Simulation summary

Formula	Case	Functional	Remark	Result
8-formula-unit perovskite BaTiO3 cell containing 1 Al and 1 Nb in place of Ti atoms	lowest-energy config. found, stress = 0, SG Cm	r²SCAN+rVV10	not checked against measurements	effective coordination number of Ti 5.4; largest deviation of Ti from its ideal lattice site 0.17 Å; mean Nb–X distance (X = bonded atom) 1.998 Å; shortest bond distance involving niobium 1.978 Å; effective coordination number of Nb 6; largest deviation of Nb from its ideal lattice site 0.05 Å
antipolar o-Hf0.25Zr0.75O2 (Pbca) with Ti substituted at 3.12% of the cation sites	0 GPa, Zr24Hf7TiO64 quasirandom supercell, single configuration	r²SCAN+rVV10	-	effective coordination number of Ti 6.4; average length of bonds to Ti 2.043 Å; effective coordination number of Zr 6.8; average length of bonds to Zr 2.147 Å; effective coordination number of Hf 6.9; average length of bonds to Hf 2.136 Å